Computed values

With r²SCAN+U, we obtain for thortveitite-type Ni2As2O7 a shear modulus of 55.0 GPa, a Young's modulus of 145 GPa, a Poisson ratio of 0.32, a density of 4.93 g/cm³, a hydrostatic bulk modulus of 131 GPa and a universal anisotropy index of 0.43. Calculations on monoclinic TlCuFeF6 in C2 with r²SCAN+U yield a net moment of 0.4 μB/atom. With r2SCAN, we obtain for hexagonal DyPtP in P-6m2 a volume of 19 Å³/atom. With r2SCAN, we obtain for La2Ni4IrSn3 in P-4m2 an electrons per atom (filled shells, Ir 5d) of 8.1, a band centre from the Fermi level (filled shells, Ir 5d) of -2.61 eV, an electrons per atom (filled shells, Sn 5s) of 1.4, a band centre from the Fermi level (filled shells, Sn 5s) of -7.90 eV, an electrons per atom (filled shells, Sn 5p) of 3.0 and a band centre from the Fermi level (filled shells, Sn 5p) of -2.97 eV.